Computed values

Crystal & System & Functional & Remark & Result \\
\hline
amorphous GaZnO_x (Ga/Zn = 1/5) & O atom (bonded to 4 Zn; 2.21 Å from the defect) at interstitial H (charge +1; as a hydroxyl; nearest metals Zn at 2.4 Å, Zn at 2.4 Å, Zn at 2.5 Å, Zn at 2.6 Å and Zn at 2.8 Å) & HSE06 on r2SCAN geometries & such values missed their lab check; a learned potential made the glass; includes a lasting rearrangement of the glass & ¹⁷O quadrupole coupling constant (C_Q) 3.30 MHz \\
non-crystalline In–Ga–Zn oxide with [In]:[Ga]:[Zn] = 10:1:1 & O atom (bonded to 4 In at 2.14 to 2.50 Å), defect-free, quenched sample 5 & DFT-r2SCAN & such values missed their lab check; a learned potential made the glass & ¹⁷O quadrupole coupling constant (C_Q) 4.09 MHz; asymmetry η$_Q$ of the quadrupole coupling tensor 0.56 \\
amorphous GaZnO_x (Ga/Zn = 2/1) & O atom (bonded to 2 Ga and 1 Zn; to 3 Ga without the defect; 1.75 Å from the defect) at an O vacancy (charge +2; the missing O was bonded to 2 Ga and 1 Zn; nearest metals Zn at 1.9 Å, Ga at 2.5 Å, Ga at 2.8 Å, Ga at 2.8 Å and Ga at 3.2 Å) & DFT-r2SCAN & such values missed their lab check; a learned potential made the glass & ¹⁷O quadrupole coupling constant (C_Q) 5.67 MHz; asymmetry η$_Q$ of the quadrupole coupling tensor 0.36 \\
amorphous InZnO_x (In/Zn = 5/1) & O atom (bonded to 4 In; 3.96 Å from the defect) at interstitial H (charge -1; as a hydroxyl; nearest metals Zn at 2.4 Å, In at 2.6 Å, In at 2.9 Å, In at 3.0 Å and In at 3.0 Å) & HSE06 on r2SCAN geometries & such values missed their lab check; a learned potential made the glass; the structure isn't a minimum in HSE06; it may ionize in a larger cell; metals trap two of the electrons, and in HSE06 such forms are almost never as stable as charge +1; includes a lasting rearrangement of the glass & ¹⁷O quadrupole coupling constant (C_Q) 1.42 MHz \\
non-crystalline In–Ga–Zn oxide with [In]:[Ga]:[Zn] = 1:4:1 & O atom (bonded to 1 In and 2 Ga; 3.38 Å from the defect) at an O vacancy (charge 0; the missing O was bonded to 2 Ga and 1 Zn; nearest metals Ga at 1.6 Å, Zn at 1.7 Å, Ga at 2.2 Å, Ga at 2.6 Å and In at 3.3 Å) & DFT-r2SCAN & such values missed their lab check; a learned potential made the glass & ¹⁷O quadrupole coupling constant (C_Q) 4.90 MHz; asymmetry η$_Q$ of the quadrupole coupling tensor 0.36 \\
a-InGaZnO$_4$ model prepared by cooling at 3 K/ps & O atom (bonded to 2 In and 2 Ga; 3.35 Å from the defect) at an O vacancy holding one H (charge +1; as H on metal; the missing O was bonded to 1 In, 1 Ga and 1 Zn; nearest metals Ga at 1.9 Å, Zn at 1.9 Å, In at 2.2 Å, Ga at 3.5 Å and Ga at 3.5 Å) & LAK on r2SCAN geometries & such values missed their lab check; a learned potential made the glass & ¹⁷O quadrupole coupling constant (C_Q) 2.28 MHz \\
amorphous In-Ga-Zn oxide (In:Ga:Zn = 5:1:6) & O atom (bonded to 1 In and 3 Zn; 3.60 Å from the defect) at an O vacancy holding two H (charge 0; as one H on metal and a hydroxyl; the missing O was bonded to 2 In and 1 Ga; nearest metals Ga at 1.9 Å, In at 2.3 Å, In at 2.5 Å, Zn at 3.2 Å and Zn at 3.8 Å) & DFT-r2SCAN & such values missed their lab check; a learned potential made the glass; it may ionize in a larger cell & ¹⁷O quadrupole coupling constant (C_Q) 3.56 MHz; asymmetry η$_Q$ of the quadrupole coupling tensor 0.61 \\
non-crystalline In–Ga–Zn oxide with [In]:[Ga]:[Zn] = 3:2:1 & O atom (bonded to 1 In and 2 Ga; 2.65 Å from the defect) at interstitial H (charge -1; as a hydroxyl; nearest metals Ga at 2.3 Å, Ga at 2.5 Å, In at 2.6 Å, In at 3.1 Å and In at 3.2 Å) & DFT-r2SCAN & such values missed their lab check; a learned potential made the glass; metals trap two of the electrons, and in HSE06 such forms are almost never as stable as charge +1; includes a lasting rearrangement of the glass & ¹⁷O quadrupole coupling constant (C_Q) 5.36 MHz; asymmetry η$_Q$ of the quadrupole coupling tensor 0.51 \\
non-crystalline In–Ga–Zn oxide with [In]:[Ga]:[Zn] = 2:1:1 & O atom (neighbours Zn at 2.01 Å (which has 4 O), In at 2.15 Å (6 O), In at 2.16 Å (6 O), In at 2.18 Å (5 O); 2.27 Å from the defect) at an O vacancy holding one H (charge +1; as H on metal; the missing O was bonded to 3 In and 1 Zn; nearest metals In at 2.0 Å, Zn at 2.0 Å, In at 2.3 Å, In at 2.4 Å and Ga at 3.2 Å) & LAK on r2SCAN geometries & such values missed their lab check; a learned potential made the glass & ¹⁷O quadrupole coupling constant (C_Q) -2.49 MHz; asymmetry η$_Q$ of the quadrupole coupling tensor 0.11 \\
amorphous InZnO_x (In/Zn = 1/5) & O atom (bonded to 2 In and 1 Zn at 1.94 to 2.17 Å), defect-free, quenched sample 5 & DFT-r2SCAN & such values missed their lab check; a learned potential made the glass & ¹⁷O quadrupole coupling constant (C_Q) 3.81 MHz; asymmetry η$_Q$ of the quadrupole coupling tensor 0.26 \\
amorphous Ga-Zn oxide (Ga:Zn = 5:1) & O atom (neighbours Ga at 1.83 Å (which has 4 O), Zn at 1.91 Å (3 O), Ga at 1.99 Å (5 O); 2.87 Å from the defect) at an O vacancy holding one H (charge +1; as H on metal; the missing O was bonded to 2 Ga and 1 Zn; nearest metals Ga at 2.0 Å, Ga at 2.0 Å, Zn at 2.6 Å, Ga at 3.1 Å and Ga at 3.3 Å) & HSE06 on r2SCAN geometries & such values missed their lab check; a learned potential made the glass & ¹⁷O quadrupole coupling constant (C_Q) 6.03 MHz; asymmetry η$_Q$ of the quadrupole coupling tensor 0.21 \\
amorphous InZnO_x (In/Zn = 1/2) & O atom (bonded to 3 In and 1 Zn; 2.92 Å from the defect) at an O vacancy holding one H (charge -1; as H on metal; the missing O was bonded to 2 In and 2 Zn; nearest metals Zn at 1.9 Å, In at 1.9 Å, Zn at 2.4 Å, In at 2.6 Å and Zn at 3.0 Å) & HSE06 on r2SCAN geometries & such values missed their lab check; a learned potential made the glass; it may ionize in a larger cell; metals trap two of the electrons, and in HSE06 such forms are almost never as stable as charge +1; the sign means little, as η is near 1 & ¹⁷O quadrupole coupling constant (C_Q) 1.68 MHz \\
non-crystalline In–Ga–Zn oxide with [In]:[Ga]:[Zn] = 1:2:1 & O atom (bonded to 1 In, 2 Ga and 1 Zn; to 2 Ga and 1 Zn without the defect; 3.82 Å from the defect) at interstitial H (charge -1; as a hydroxyl; nearest metals In at 2.6 Å, In at 2.6 Å, Ga at 2.7 Å, Ga at 2.8 Å and Ga at 3.0 Å) & LAK on r2SCAN geometries & such values missed their lab check; a learned potential made the glass; metals trap two of the electrons, and in HSE06 such forms are almost never as stable as charge +1; includes a lasting rearrangement of the glass & ¹⁷O quadrupole coupling constant (C_Q) 2.82 MHz \\
amorphous In-Ga-Zn oxide (In:Ga:Zn = 2:3:1) & O atom (bonded to 1 In and 2 Ga; 2.68 Å from the defect) at an O vacancy with one H 3.0 Å away (charge -1; as H on metal; the missing O was bonded to 2 Ga and 1 Zn; the metals nearest to the vacant site are Zn at 1.8 Å, In at 2.0 Å, In at 2.5 Å, Ga at 3.3 Å and Ga at 3.5 Å) & HSE06 on r2SCAN geometries & such values missed their lab check; a learned potential made the glass; metals trap two of the electrons, and in HSE06 such forms are almost never as stable as charge +1; includes a lasting rearrangement of the glass & ¹⁷O quadrupole coupling constant (C_Q) 5.53 MHz \\
amorphous In-Ga-Zn oxide (In:Ga:Zn = 3:1:2) & O atom (bonded to 3 In and 1 Zn; 3.99 Å from the defect) at an O vacancy (charge +2; the missing O was bonded to 2 In and 1 Zn; nearest metals Zn at 2.2 Å, In at 2.6 Å, In at 2.6 Å, Zn at 2.9 Å and In at 3.1 Å) & HSE06 on r2SCAN geometries & such values missed their lab check; a learned potential made the glass & ¹⁷O quadrupole coupling constant (C_Q) -2.09 MHz \\
amorphous InGaO_x (In/Ga = 2/1) & O atom (bonded to 2 In and 1 Ga; 3.25 Å from the defect) at an O vacancy (charge 0; the missing O was bonded to 3 In; nearest metals In at 1.6 Å, In at 1.9 Å, In at 2.3 Å, In at 3.3 Å and In at 3.5 Å) & HSE06 on r2SCAN geometries & such values missed their lab check; a learned potential made the glass & ¹⁷O quadrupole coupling constant (C_Q) 5.19 MHz \\
amorphous In-Ga-Zn oxide (In:Ga:Zn = 5:1:3) & O atom (bonded to 2 In and 1 Zn; 1.72 Å from the defect) at interstitial H (charge +1; as a hydroxyl; nearest metals Zn at 2.3 Å, Zn at 2.4 Å, Zn at 2.6 Å, In at 2.8 Å and Zn at 3.0 Å) & DFT-r2SCAN & such values missed their lab check; a learned potential made the glass & ¹⁷O quadrupole coupling constant (C_Q) 3.20 MHz; asymmetry η$_Q$ of the quadrupole coupling tensor 0.58 \\
amorphous InGaO_x (In/Ga = 1/5) & O atom (bonded to 2 Ga; to 3 Ga without the defect; 2.46 Å from the defect) at an O vacancy holding one H (charge -1; as H on metal; the missing O was bonded to 3 Ga; nearest metals Ga at 1.7 Å, Ga at 1.8 Å, Ga at 2.2 Å, In at 3.2 Å and Ga at 3.4 Å) & LAK on r2SCAN geometries & such values missed their lab check; a learned potential made the glass; metals trap two of the electrons, and in HSE06 such forms are almost never as stable as charge +1 & ¹⁷O quadrupole coupling constant (C_Q) -4.69 MHz \\
amorphous Ga-Zn oxide (Ga:Zn = 1:2) & O atom (bonded to 4 Zn; 2.82 Å from the defect) at an O vacancy holding two H (charge 0; as two H on metals; the missing O was bonded to 1 Ga and 3 Zn; nearest metals Ga at 1.7 Å, Zn at 2.2 Å, Zn at 2.4 Å, Zn at 2.5 Å and Zn at 3.3 Å) & HSE06 on r2SCAN geometries & such values missed their lab check; a learned potential made the glass; includes a lasting rearrangement of the glass & ¹⁷O quadrupole coupling constant (C_Q) -2.09 MHz \\
amorphous In$_2$O$_3$ & O atom (bonded to 4 In; 3.26 Å from the defect) at interstitial H (charge -1; as a hydroxyl; nearest metals In at 2.5 Å, In at 2.7 Å, In at 2.9 Å, In at 2.9 Å and In at 3.1 Å) & LAK on r2SCAN geometries & such values missed their lab check; a learned potential made the glass; the structure isn't a minimum in HSE06; it may ionize in a larger cell; metals trap two of the electrons, and in HSE06 such forms are almost never as stable as charge +1 & ¹⁷O quadrupole coupling constant (C_Q) -3.05 MHz \\
amorphous In-Ga-Zn oxide (In:Ga:Zn = 3:1:1) & O atom (bonded to 2 In and 1 Ga; 3.59 Å from the defect) at interstitial H (charge -1; as H on metal; nearest metals In at 1.9 Å, In at 2.2 Å, Ga at 2.8 Å, Zn at 2.9 Å and In at 2.9 Å) & HSE06 on r2SCAN geometries & such values missed their lab check; a learned potential made the glass; usually not the lowest form at this charge & ¹⁷O quadrupole coupling constant (C_Q) 5.37 MHz \\
amorphous In-Ga oxide (In:Ga = 1:1) & O atom (bonded to 2 In and 1 Ga; 2.82 Å from the defect) at an O vacancy with one H 2.1 Å away (charge -1; as H on metal; the missing O was bonded to 3 Ga; the metals nearest to the vacant site are Ga at 1.7 Å, In at 1.7 Å, Ga at 2.7 Å, Ga at 3.3 Å and Ga at 3.4 Å) & DFT-r2SCAN & such values missed their lab check; a learned potential made the glass; metals trap two of the electrons, and in HSE06 such forms are almost never as stable as charge +1; includes a lasting rearrangement of the glass & ¹⁷O quadrupole coupling constant (C_Q) 6.28 MHz; asymmetry η$_Q$ of the quadrupole coupling tensor 0.21 \\
amorphous InZnO_x (In/Zn = 2/1) & O atom (bonded to 3 In and 1 Zn; 2.54 Å from the defect) at interstitial H (charge -1; as H on metal; nearest metals Zn at 2.0 Å, In at 2.0 Å, Zn at 2.0 Å, Zn at 2.3 Å and Zn at 3.1 Å) & LAK on r2SCAN geometries & such values missed their lab check; a learned potential made the glass; it may ionize in a larger cell; usually not the lowest form at this charge & ¹⁷O quadrupole coupling constant (C_Q) -2.66 MHz \\
amorphous InGaO_x (In/Ga = 1/2) & O atom (bonded to 1 In and 2 Ga at 1.83 to 2.05 Å), defect-free, quenched sample 6 & DFT-r2SCAN & such values missed their lab check; a learned potential made the glass & ¹⁷O quadrupole coupling constant (C_Q) 5.70 MHz; asymmetry η$_Q$ of the quadrupole coupling tensor 0.32 \\
amorphous In-Ga oxide (In:Ga = 3:1) & O atom (bonded to 1 In and 2 Ga; 3.63 Å from the defect) at interstitial H (charge -1; as a hydroxyl; nearest metals Ga at 2.3 Å, Ga at 2.4 Å, In at 2.8 Å, In at 3.0 Å and In at 3.1 Å) & DFT-r2SCAN & such values missed their lab check; a learned potential made the glass; it may ionize in a larger cell; metals trap two of the electrons, and in HSE06 such forms are almost never as stable as charge +1 & ¹⁷O quadrupole coupling constant (C_Q) 5.25 MHz; asymmetry η$_Q$ of the quadrupole coupling tensor 0.60 \\
non-crystalline In–Ga–Zn oxide with [In]:[Ga]:[Zn] = 2:1:3 & O atom (bonded to 1 In and 3 Zn; 3.50 Å from the defect) at an O vacancy (charge +2; the missing O was bonded to 2 Ga and 2 Zn; nearest metals Ga at 1.9 Å, Zn at 2.4 Å, Ga at 2.4 Å, Zn at 2.5 Å and Zn at 3.6 Å) & LAK on r2SCAN geometries & such values missed their lab check; a learned potential made the glass; includes a lasting rearrangement of the glass & ¹⁷O quadrupole coupling constant (C_Q) 1.21 MHz \\
amorphous InZnO_x (In/Zn = 1/1) & O atom (bonded to 4 In at 2.11 to 2.27 Å) (the lower in coupling of 2 such), defect-free, quenched sample 6 & DFT-r2SCAN & such values missed their lab check; a learned potential made the glass & ¹⁷O quadrupole coupling constant (C_Q) -2.13 MHz; asymmetry η$_Q$ of the quadrupole coupling tensor 0.40 \\